{"compound": "monoclinic O4 Ta1 Y1", "space_group": "No. 4", "system": "(1 0 0) slab, film 10.2 angstroms in thickness", "method": "DFT-PBEsol", "surface energy σ [J m-2]": 1.2}
{"compound": "rhombohedral Al1 C1 Ta1 Ti1", "space_group": "No. 160", "system": "(112̄0) slab, film 9.2 angstroms in thickness", "method": "optB88-vdW", "density of states within about 0.2 eV of the Fermi energy [states/eV per atom]": 0.526}
{"compound": "GdPt3", "space_group": "Pm-3m", "system": "(111) surface, 9.4 Å film", "method": "DFT-PBE", "calculated electronic band gap [eV]": 0.0}
{"compound": "Ge3N4", "space_group": "I-43d", "system": "Bi substituting for Ge, 1 in 12", "method": "DFT-r2SCAN", "remark": "doubtful: it includes the strain energy of another functional's geometry", "substitution energy E_sub [eV]": 4.1}
{"compound": "tetragonal In1 N3 Sc1 Y1", "space_group": "No. 107", "system": "neutral Sc vacancy, 30-atom supercell", "method": "DFT-PBEsol", "remark": "doubtful: the moment doesn't fit the electron count, so bands are partly filled on this k-mesh", "calculated largest gap near EF [eV]": 1.078, "calculated ε(lowest unoccupied) − ε(highest occupied) [eV]": 0.000}
{"compound": "CaZn2As2", "space_group": "P-3m1", "system": "(10-11) surface, 12.9 Å film", "method": "r²SCAN+rVV10", "calculated direct gap Eg,dir [eV]": 1.055}
{"compound": "α-Si₃N₄", "space_group": "No. 159", "system": "substitutional C on the N site (site 2 of 4), site fraction 1/16", "method": "PBE+D3(BJ)", "remark": "doubtful", "total magnetic moment per cell [μ_B]": 0.500, "highest spin magnetic moment among all atomic sites [μ_B]": 0.117}
{"compound": "triclinic In7 P2 S7 Sb7 Te12", "space_group": "No. 1", "system": "middle impurity pair", "method": "r²SCAN+D3(BJ)", "shortest P···P pair distance d_min [Å]": 5.686}